DFT results

Task: estimate the RPBE//rev-vdW-DF2 result for the elementary step BBr2* + * → BBr* + Br* on Mo(321) (remark: not checked against measurements).
Answer: reaction energy for separately adsorbed reactants and products -1.98 eV

Q: What does optB88-vdW//rev-vdW-DF2 give for the elementary step NbBr5* + SiCl3* → NbBr4* + SiBrCl3* on Si-terminated NbSi2(10-12) (remark: the same calculation in rev-vdW-DF2 missed its lab check; further bonds break past the saddle)?
A: The activation barrier from reactants adsorbed at infinite separation is 0.94 eV.

Q: What does r2SCAN+rVV10 give for the reaction [C6H13S]* + HfCl4 → Cl* + [C6H13S]HfCl3 at a full inhibitor layer of hexanethiol (bound by HexSH → C6H13S* + ½ H2; 6.1 per nm²) on bare Cu(111) (1.48 nm² cell) (remark: not checked against measurements; from a constrained structure, not a true saddle)?
A: The apparent activation energy relative to the separated reactants is 2.97 eV and the ETS − EIS, with the adsorbed state as initial state (IS) is 3.27 eV.

Task: estimate the rev-vdW-DF2 result for a single GaS sheet placed on a single polar sheet of CuInP2S6 (√3×√3 on 1×1, 30° twist, polar layer lattice-matched by strain, its polarization P directed away from GaS, contact at its Cu-free surface) (remark: not checked against measurements).
Answer: energy per unit area required to separate the layers 15.72 meV/Å², vertical distance between the nearest atomic planes of adjacent layers 3.150 Å and voltage of the top-side vacuum with respect to the bottom-side vacuum -0.409 V

Task: estimate the r²SCAN result for a suspended 0.47 nm diameter [010]-oriented nanowire of dinickel silicide (Pnma, No. 62) (6 atoms per unit cell, composition Ni4Si2) (remark: this method missed its lab check on elements' work functions).
Answer: work function 4.23 eV

Task: estimate the transition-state theory on rev-vdW-DF2//r2SCAN+rVV10 (no better than guessing on published processes) result for the initial uptake of Mo(CO)6 after the inhibitor benzenethiol (100 Pa; a full layer wherever it stays) on bare W(110) against amorphous Si3N4 having 4.3 NH2 and 4.3 NH sites per nm² (precursor pressure at the surface 10 Pa) (remark: this method missed its lab check on sticking probabilities; first steps on ideal surfaces, not a film's selectivity; one patch of a glass that a learned potential made; the slab has a lower form; this approach missed its lab check on selectivity; uptake on W(110) is rough).
Answer: log10 of the ratio of the uptake rate on W(110) to that on Si3N4 at 150 °C 8.3, log10 of the ratio of the uptake rate on W(110) to that on Si3N4 at 250 °C 5.6 and log10 of the ratio of the uptake rate on W(110) to that on Si3N4 at 350 °C 5.0

Q: What does HSE06 on r2SCAN geometries give for an H atom (neighbours In at 1.87 Å (which has 4 O), In at 2.10 Å (4 O); nearest O at 2.91 and 2.93 Å) at an O vacancy holding one H (charge +1; as H on metal; the missing O was bonded to 3 In; nearest metals In at 2.1 Å, In at 2.2 Å, In at 2.6 Å, Zn at 3.3 Å and Zn at 3.5 Å) in amorphous In-Ga-Zn-O (In:Ga:Zn = 3:1:2) (remark: such values missed their lab check, which had only other elements; a learned potential made the glass)?
A: The ²H quadrupolar coupling constant (C_Q) is 0.052 MHz and the EFG tensor asymmetry is 0.15.

Q: What does B2GP-PLYP-D3(BJ)//ωB97X-D3(BJ) give for the gas-phase dissociation Nb(NtBu)Cl → NbCl + NtBu (remark: not checked against measurements)?
A: The BDE at 0 K is 5.82 eV.